Computed values

formula & system & method & remark & result \\
\hline
Al(001)/P4mm-BaTiO3(001)/Al(001) junction in short circuit & 17 cation planes thick, ending in TiO2, fcc Al strained to fit the film, abrupt single-domain model, at the interface that the polarization points toward & r2SCAN+rVV10 & not checked against measurements & N_contacts/A for O(film)–Al(electrode) 12.7 per nm²; shortest O(film)–Al(electrode) distance 1.89 Å; average O–Al contact length (O in the film, Al in the electrode) 1.89 Å; N_contacts/A for Ti(film)–Al(electrode) 25.4 per nm²; shortest Ti(film)–Al(electrode) distance 2.81 Å; average Ti–Al contact length (Ti in the film, Al in the electrode) 2.81 Å \\
(001)-oriented polar orthorhombic Hf0.5Zr0.5O2 (space group Pca2_1) between short-circuited (111)-oriented aluminum electrodes & 8 cation planes thick, ordered alloy, fcc Al strained to fit the film, abrupt single-domain model, polarization counted from cubic fluorite, at the interface that the polarization points toward & r2SCAN+rVV10 & not checked against measurements; the electrode is strained by up to 6.9% & N_contacts/A for O(film)–Al(electrode) 7.6 per nm²; shortest O(film)–Al(electrode) distance 1.88 Å; average O–Al contact length (O in the film, Al in the electrode) 1.89 Å; N_contacts/A for Hf(film)–Al(electrode) 15.1 per nm²; shortest Hf(film)–Al(electrode) distance 2.95 Å; average Hf–Al contact length (Hf in the film, Al in the electrode) 3.10 Å \\
short-circuited Al(111)/ZrO2(111)/Al(111) capacitor with the film in the ferroelectric Pca2_1 phase & 6 cation planes thick, fcc Al strained to fit the film, abrupt single-domain model, polarization counted from cubic fluorite, at the interface that the polarization points away from & r2SCAN+rVV10 & not checked against measurements & N_contacts/A for O(film)–Al(electrode) 6.6 per nm²; shortest O(film)–Al(electrode) distance 1.80 Å; average O–Al contact length (O in the film, Al in the electrode) 1.85 Å; N_contacts/A for Zr(film)–Al(electrode) 19.7 per nm²; shortest Zr(film)–Al(electrode) distance 3.33 Å; average Zr–Al contact length (Zr in the film, Al in the electrode) 3.41 Å \\
a shorted capacitor of polar (Pca21) ZrO2 (001) between RhAl(110) electrodes & 8 cation planes thick, CsCl-type RhAl strained to fit the film, abrupt single-domain model, polarization counted from cubic fluorite, at the interface that the polarization points away from & r2SCAN+rVV10 & not checked against measurements & N_contacts/A for O(film)–Al(electrode) 8.8 per nm²; shortest O(film)–Al(electrode) distance 1.76 Å; average O–Al contact length (O in the film, Al in the electrode) 1.83 Å; N_contacts/A for O(film)–Rh(electrode) 6.3 per nm²; shortest O(film)–Rh(electrode) distance 2.22 Å; average O–Rh contact length (O in the film, Rh in the electrode) 2.37 Å \\